| formula | symmetry | functional | result |
|---|---|---|---|
| Ra2PI | R-3m | r2SCAN+rVV10 | magnitude of CQ(I) 28.0 MHz; highest NQR transition frequency for I 8.41 MHz |
| InNa2SbCl6 | R3 | r2SCAN+rVV10 | magnitude of CQ(Sb) 51.1 MHz; highest NQR transition frequency for Sb 15.3 MHz |
| NiV2Si | P4/mmm | r²SCAN | magnitude of CQ(Ni) 18.3 MHz; highest NQR transition frequency for Ni 9.14 MHz; electric field gradient Vzz at Si -2.18 ×10²¹ V/m²; ηQ(Si) 0.00 |
| ordered Ba0.5Sr0.5Cu2Si | P-6m2 | r²SCAN | magnitude of CQ(Sr) 50.1 MHz; highest NQR transition frequency for Sr 8.34 MHz; electric field gradient Vzz at Si 1.81 ×10²¹ V/m²; ηQ(Si) 0.00 |
| Ni2Dy5Sb | I4/mcm | r²SCAN | magnitude of CQ(Sb) 3.88 MHz; highest NQR transition frequency for Sb 1.17 MHz |
| Ga2ZnTa | P4/mmm | r²SCAN | magnitude of CQ(Zn) 13.6 MHz; highest NQR transition frequency for Zn 4.07 MHz; electric field gradient Vzz at Ga 8.12 ×10²¹ V/m²; ηQ(Ga) 0.35; magnitude of CQ(Ga) 33.6 MHz; highest NQR transition frequency for Ga 17.1 MHz |
| Ni2ZrMgSb2 | I-42d | r²SCAN | magnitude of CQ(Zr) 0.797 MHz; highest NQR transition frequency for Zr 0.239 MHz; electric field gradient Vzz at Ni 2.12 ×10²¹ V/m²; ηQ(Ni) 0.27; magnitude of CQ(Ni) 8.30 MHz; highest NQR transition frequency for Ni 4.20 MHz |
| KH2F8As | C2/m | r²SCAN | magnitude of CQ(As) 12.7 MHz; highest NQR transition frequency for As 7.03 MHz; electric field gradient Vzz at H 3.76 ×10²¹ V/m²; ηQ(H) 0.00; magnitude of CQ(H) 0.260 MHz; highest NQR transition frequency for H 0.195 MHz |
| CaMg8Ni4 | I4/mmm | r²SCAN | magnitude of CQ(Ni) 14.4 MHz; highest NQR transition frequency for Ni 7.23 MHz |
| InLaS2 | P63/mmc | r2SCAN+rVV10 | magnitude of CQ(In) 44.7 MHz; highest NQR transition frequency for In 7.46 MHz; electric field gradient Vzz at S 0.95 ×10²¹ V/m²; ηQ(S) 0.00; magnitude of CQ(S) 1.60 MHz; highest NQR transition frequency for S 0.798 MHz |
| Zr6C3ON2 | C2/m | r²SCAN | magnitude of CQ(N) 0.270 MHz; highest NQR transition frequency for N 0.238 MHz |
| CaCsPS4 | P21/m | r2SCAN+rVV10 | magnitude of CQ(Ca) 1.61 MHz; highest NQR transition frequency for Ca 0.317 MHz; electric field gradient Vzz at P -0.22 ×10²¹ V/m²; ηQ(P) 0.82 |
| ZrGe | Pnma | r²SCAN | magnitude of CQ(Ge) 32.5 MHz; highest NQR transition frequency for Ge 5.26 MHz |
| PdAu4Zn | C2/m | r²SCAN | magnitude of CQ(Zn) 3.89 MHz; highest NQR transition frequency for Zn 1.09 MHz |
| Sr2NiIrGe2 | Ibam | r2SCAN+rVV10 | magnitude of CQ(Ni) 8.16 MHz; highest NQR transition frequency for Ni 4.13 MHz; electric field gradient Vzz at Ge 3.68 ×10²¹ V/m²; ηQ(Ge) 0.35; magnitude of CQ(Ge) 17.4 MHz; highest NQR transition frequency for Ge 2.88 MHz |
| Ca2Cr(PO4)2·2H2O | P-1 | r2SCAN+U | magnitude of CQ(Cr) 14.9 MHz; highest NQR transition frequency for Cr 7.48 MHz; electric field gradient Vzz at P 1.87 ×10²¹ V/m²; ηQ(P) 0.56 |
| Hf2TaZn | P4/mmm | r²SCAN | magnitude of CQ(Ta) 1513 MHz; highest NQR transition frequency for Ta 324 MHz; electric field gradient Vzz at Zn -0.07 ×10²¹ V/m²; ηQ(Zn) 0.00; magnitude of CQ(Zn) 0.195 MHz; highest NQR transition frequency for Zn 0.058 MHz |
| TlRbGeSe2S | C2/m | r2SCAN+rVV10 | magnitude of CQ(S) 24.1 MHz; highest NQR transition frequency for S 12.7 MHz |
| AlZn2LaSi | Imm2 | r²SCAN | magnitude of CQ(Al) 6.79 MHz; highest NQR transition frequency for Al 1.84 MHz; electric field gradient Vzz at Si 0.75 ×10²¹ V/m²; ηQ(Si) 0.20 |
| GdHTe | P-6m2 | r²SCAN | magnitude of CQ(H) 0.025 MHz; highest NQR transition frequency for H 0.019 MHz; electric field gradient Vzz at Te 8.22 ×10²¹ V/m²; ηQ(Te) 0.00 |
| Al2Mg2La | I4/mmm | r²SCAN | magnitude of CQ(Mg) 3.83 MHz; highest NQR transition frequency for Mg 1.15 MHz; electric field gradient Vzz at Al -0.21 ×10²¹ V/m²; ηQ(Al) 0.00; magnitude of CQ(Al) 0.753 MHz; highest NQR transition frequency for Al 0.226 MHz |
| LaMgPt2 | R-3m | r²SCAN | magnitude of CQ(Mg) 12.2 MHz; highest NQR transition frequency for Mg 3.65 MHz |
| Cs2GeOSeS | C2/m | r2SCAN+rVV10 | magnitude of CQ(O) 5.79 MHz; highest NQR transition frequency for O 1.56 MHz; electric field gradient Vzz at Se 37.1 ×10²¹ V/m²; ηQ(Se) 0.12; electric field gradient Vzz at S 15.8 ×10²¹ V/m²; ηQ(S) 0.15 |
| GaMg2Ba | P4/nmm | r²SCAN | magnitude of CQ(Ga) 8.40 MHz; highest NQR transition frequency for Ga 4.20 MHz |